{"formula": "H2S adsorbed on fluorinated bixbyite In2O3(111) with 3.4 bridging F per nm²", "case": "coverage 0.56 per nm², intact", "xc": "ωB97M-V//r2SCAN+rVV10", "remark": "not checked against measurements; at best metastable, as a reacted form is lower in r2SCAN+rVV10", "adsorption energy, defined as E(adsorbate/surface) − E(surface) − E(free adsorbate) [eV]": -0.79}
{"formula": "diamond-cubic germanium", "case": "substitutional Si impurity next to a substitutional N impurity, at the measured lattice, charge -1, atom: Si with 1 N at 1.77 Å and 3 Ge at 2.40 to 2.50 Å, part of the defect", "xc": "DFT (r2SCAN)", "Si Bader charge q (ground state) [e]": 1.10}